DFT results

| Crystal | Space group | Method | Remark | Result |
|---|---|---|---|---|
| hexagonal ReUB3 | P6_3/mmc, no. 194 | r2SCAN meta-GGA | - | reflectance (450 nm) 51 %; reflectance (550 nm) 53 %; reflectance (633 nm) 53 %; reflectance (650 nm) 53 % |
| orthorhombic Pt2ZrScLa2 | Ibam, no. 72 | r2SCAN meta-GGA | - | states at Fermi level with spin-orbit coupling 0.89 per eV per atom; cohesive energy with spin-orbit coupling 5.56 eV/atom |
| Cs3Cr2I9 | R-3c | HSE06 hybrid DFT | - | calculated least direct gap 1.88 eV; calculated band gap with spin-orbit coupling 1.75 eV |
| rhombohedral Rb2ICl | R-3m, no. 166 | r2SCAN + spin-orbit coupling | - | valence spin splitting 0.00 meV; valence spin splitting coefficient α 0.00 eV Å; conduction spin splitting 0.00 meV; conduction spin splitting coefficient α 0.00 eV Å |
| Cr3Rh | Pm-3n | r2SCAN meta-GGA | - | electrons per atom (filled shells, Cr 3d) 5.0; band centre from the Fermi level (filled shells, Cr 3d) -2.12 eV; electrons per atom (filled shells, Rh 4d) 8.3; band centre from the Fermi level (filled shells, Rh 4d) -3.06 eV |
| orthorhombic Sn2InBiS5 | Cmc2_1, no. 36 | r2SCAN+rVV10 | - | gap slope with pressure -68.6 meV/GPa; calculated gap slope with log volume 1.67 eV; hydrostatic bulk modulus 24.4 GPa |
| tetragonal PtMgTeO6 | P4_2nm, no. 102 | r2SCAN meta-GGA | - | volume 11 Å³/atom |
| monoclinic TmNa3I6 | C2, no. 5 | r2SCAN+rVV10 shifted to the HSE06 gap | - | refractive index at long wavelengths 1.92; electronic permittivity 3.69; refractive index at 589 nm 1.98; birefringence at long wavelengths 0.006; birefringence at 589 nm 0.007; Abbe number 22 |
| tetragonal Au4RhCa5 | P4/mmm, no. 123 | r2SCAN meta-GGA | metallic, and in good metals electrons carry most of the heat | bulk over shear modulus 2.39; longitudinal sound speed 3.39 km/s; transverse sound speed 1.76 km/s; mean sound speed 1.96 km/s; Debye temperature 207 K; minimum lattice thermal conductivity 0.48 W/(m K) |
| tetragonal ZrAlSbO6 | P4_2nm, no. 102 | r2SCAN meta-GGA | - | formation energy -2.7 eV/atom |
| monoclinic Sn2Pd8Se | C2/m, no. 12 | r2SCAN meta-GGA | - | plasma frequency 4.09 eV; rms Fermi velocity 5.12 ×10⁵ m/s; resistivity times mean free path 16.7 ×10⁻¹⁶ Ω m²; lowest plasma frequency 2.54 eV; highest plasma frequency 5.60 eV; resistivity times mean free path along best axis 10.0 ×10⁻¹⁶ Ω m² |
| monoclinic Sn2TeSe3 | Pm, no. 6 | r2SCAN+rVV10 shifted to the HSE06 gap | - | calculated onset above band gap 0.36 eV; onset of direct absorption at 10 per μm 1.69 eV; direct absorption at 589 nm 22 per μm; efficiency of an ideal solar cell 0.5 μm thick by direct absorption 7.4 % |